DFT results

| crystal | space group | system | functional | result |
|---|---|---|---|---|
| TaWS3Se | P3m1, trigonal | - | PBE+D3(BJ) | density of states N(E) averaged over approximately E_F ± 0.2 eV 0.426 states/eV per atom |
| intermetallic IrCo3 | P-6m2, hexagonal | - | GGA-PBEsol | density of states N(E) averaged over approximately E_F ± 0.2 eV 1.240 states/eV per atom; average Fermi velocity 2.642 10⁵ m/s; spin polarization near the Fermi level -3.24 %; largest atomic spin magnetic moment 1.666 Bohr magnetons |
| CrNbS4 (chromium niobium sulfide) | Cmmm, orthorhombic | (001) biaxial strain, ε = -2.25% | LDA | density of states N(E) averaged over approximately E_F ± 0.2 eV 0.555 states/eV per atom; spin polarization near the Fermi level 14.51 %; largest atomic spin magnetic moment 2.124 Bohr magnetons |
| ordered Ta3Ge0.5Si0.5 | Pm-3, cubic | - | r²SCAN | density of states N(E) averaged over approximately E_F ± 0.2 eV 0.974 states/eV per atom |